Calculated properties

Rh<sub>2</sub>Ni<sub>3</sub> [Immm], (100)-plane biaxial strain: -1% by hybrid DFT (HSE06) => net magnetization 1.1 μB/atom
Sr<sub>2</sub>K<sub>2</sub>NiO<sub>2</sub>S<sub>2</sub> [I4/mmm] by r2SCAN+rVV10 => net magnetization 0.2 μB/atom
MnPd3 [R-3m] by r2SCAN+rVV10 => net magnetization 1.2 μB/atom
Mn<sub>3</sub>Cu [Pm-3m], cell parameters taken from Mn<sub>3</sub>Pt by DFT (r2SCAN) => net magnetization 2.8 μB/atom
Rh2FeSb [I4/mmm] by TASK => net magnetization 0.9 μB/atom [experiment: Rh2FeSb (phase not stated): saturation moment per atom 0.7 μB (77 K, in 7 kOe)]
EuAgSeF [P4/nmm], +3% uniaxial strain along [110] by DFT (r2SCAN) => net magnetization 1.7 μB/atom
Sc<sub>2</sub>TiMnAu<sub>8</sub> [I4/mmm] by optB86b-vdW+SOC => net magnetization 0.4 μB/atom
Ti<sub>3</sub>CoRh<sub>2</sub> [P4/mmm] by HISS (remark: doubtful) => net magnetization 0.2 μB/atom
MnGaGe [P4/nmm] by WC => net magnetization 0.7 μB/atom [experiment: saturation moment per atom 0.553 μB (Cu2Sb type)]
Sr<sub>2</sub>TiGaN [P4/mmm] by optPBE-vdW => net magnetization 0.2 μB/atom
VTe<sub>2</sub> [P-6m2], (0001)-plane biaxial strain: +1% by rVV10 => net magnetization 0.3 μB/atom
YFeAl2 [Cmcm] by optB86b-vdW => net magnetization 0.4 μB/atom